First-principles data

With hybrid DFT (HSE06), we obtain for germanium incorporated on the silicon sublattice paired with the carbon vacancy in 4H-SiC (lowest formation energy configuration for each q) (remark: it may have changed its form; not checked against measurements) a defect level E(+1/0) − E_v, (001) biaxial strain of -2% of 1.726 eV.

With hybrid DFT (HSE06), we obtain for germanium incorporated on the zirconium sublattice paired with silicon incorporated on the zirconium sublattice in monoclinic ZrO2 (lowest formation energy configuration for each q) (remark: the supercell may bias an open shell's anisotropy; it may have changed its form; not checked against measurements) a defect level E(+1/0) − E_v, (001) biaxial strain of -2% of 1.192 eV.

Calculations on silicon incorporated on the hafnium sublattice paired with tungsten incorporated on the hafnium sublattice in monoclinic HfO2 (lowest formation energy configuration for each q) with hybrid DFT (HSE06) (remark: the supercell may bias an open shell's anisotropy; its two charges lie on unlike sites or axes; it may have changed its form; not checked against measurements) yield a defect level E(+1/0) − E_v, (001) biaxial strain of -2% of 3.759 eV.

With hybrid DFT (HSE06), we obtain for carbon incorporated on the nitrogen sublattice paired with gallium incorporated on the aluminum sublattice in wurtzite AlN (P6_3mc) (lowest formation energy configuration for each q) (remark: it may have changed its form; not checked against measurements) a defect level E(+1/0) − E_v, (001) biaxial strain of -2% of 0.960 eV.

With hybrid DFT (HSE06), we obtain for calcium incorporated on the gallium sublattice paired with phosphorus incorporated on the nitrogen sublattice in wurtzite GaN (P6_3mc) (lowest formation energy configuration for each q) (remark: the pair may not be bound; a charge isn't stable at this strain; not checked against measurements) a defect level E(0/-1) − E_v, (001) biaxial strain of -2% of 0.874 eV and a defect level E(0/-1) − E_v in the most stable orientation, uniaxially stressed along [100] to -1% strain of 1.028 eV.

With hybrid DFT (HSE06), we obtain for silicon incorporated on the hafnium sublattice paired with tantalum incorporated on the hafnium sublattice in HfZrO4 (Pc) (ordered phase of the alloy, minimum-energy defect configuration at each q) (remark: its two charges lie on unlike sites or axes; it may have changed its form; not checked against measurements) a defect level E(+1/-1) − E_v, (001) biaxial strain of -2% of 5.020 eV.